Task: estimate the PBEsol result for Mg₃CdS₄ (R-3m, rhombohedral).
Answer: energy of formation -1.25 eV per atom

Q: What does PBEsol give for perovskite YScO₃?
A: The energy of formation is -3.64 eV per atom.

Q: What does rev-vdW-DF2 give for Ag₂CdTiS₂Te₂ (Fmm2, orthorhombic)?
A: The energy of formation is -0.49 eV per atom.

Q: What does SevenNet-l3i5 (machine-learned potential) give for MgPbHg2S4 (Cm)?
A: The energy of formation is -0.49 eV per atom.

Task: estimate the rVV10 result for SnSTe (C2/m, monoclinic).
Answer: energy of formation -0.24 eV per atom

Q: What does MS1 give for Y4GaSi3 (Cm)?
A: The energy of formation is -0.80 eV per atom.

Q: What does PBEsol give for Li₃YP₂ (P-3m1, trigonal)?
A: The energy of formation is -1.05 eV per atom.

Task: estimate the PBEsol result for Cu₂Au₃Sn (C2/m, monoclinic).
Answer: energy of formation -0.03 eV per atom

Task: estimate the PBEsol result for YLu₂TaO₇ (Cmcm, orthorhombic).
Answer: energy of formation -3.46 eV per atom

Q: What does PBEsol give for Ca₂VO₃ (Immm, orthorhombic)?
A: The energy of formation is -2.55 eV per atom.

Task: estimate the HSE06 result for Li2SiSSe2 (Cmc21).
Answer: energy of formation -1.04 eV per atom

Q: What does MS2 give for MgZn2CdTeSSe2 (Pm) (remark: doubtful: it includes the strain energy of another functional's geometry)?
A: The energy of formation is -0.73 eV per atom.

Task: estimate the PBEsol result for SnGe12Si3 (P3m1).
Answer: energy of formation 0.04 eV per atom

Q: What does SG4 give for Ta₂HfC₃ (Immm, orthorhombic)?
A: The energy of formation is -0.82 eV per atom.

Q: What does r2SCAN give for CuGaSSe (I2₁2₁2₁, orthorhombic)?
A: The energy of formation is -0.65 eV per atom.

Q: What does r2SCAN give for Ca₂ScO₃ (Immm, orthorhombic)?
A: The energy of formation is -3.14 eV per atom.

Q: What does HSE06 give for Rh5Ir (P4/mmm) (remark: doubtful: it includes the strain energy of another functional's geometry)?
A: The energy of formation is 0.00 eV per atom.

Task: estimate the MS-PBEl result for VTa₄NbC₆ (P-3m1, trigonal).
Answer: energy of formation -0.54 eV per atom

Q: What does PBEsol give for AuInS₂ (R-3m, rhombohedral)?
A: The energy of formation is -0.38 eV per atom.

Task: estimate the r2SCAN result for InTi2C (R3m).
Answer: energy of formation -0.80 eV per atom

Q: What does LDA give for Fe3Ni3Zn2C2 (Fmmm) (remark: doubtful: it includes the strain energy of another functional's geometry)?
A: The energy of formation is -0.05 eV per atom.

In experiments on Rb3AsO4 (phase not stated), the formation enthalpy is -1669 kJ/mol (single crystal, 298.15 K).
Task: estimate the HSE06 result for Rb₃AsO₄ (P6₃, hexagonal).
Answer: energy of formation -1.67 eV per atom

Q: What does rVV10 give for NiPTe (P3m1, trigonal)?
A: The energy of formation is -0.06 eV per atom.

Q: What does PET-OMAD-S (machine-learned potential) give for Al₇NP₆ (I-4m2, tetragonal)?
A: The energy of formation is -0.59 eV per atom.